Crystal & Case & Functional & Remark & E$_{ads}$ − E$_{ads}$(clean surface), positive if weaker [eV] \\
\hline
(CH$_{3}$)$_{3}$CNH$_{2}$ adsorbate on the Rh(111) slab with a pre-existing adlayer of 1.9 Cp rings/nm² & 1.57 nm² of surface per periodic cell & optB88-vdW//rev-vdW-DF2 & the same calculation in rev-vdW-DF2 missed its lab check on clean surfaces; the clean surface's cell may differ in width & 0.15 \\
NH$_{3}$ on the methylcyclopentadienyl-modified Ir(211) slab (initial MeCp surface density 1.6 per nm²) & 1.82 nm² of surface per periodic cell & RPBE//rev-vdW-DF2 & the same calculation in rev-vdW-DF2 missed its lab check on clean surfaces; the clean surface's cell may differ in width & 0.35 \\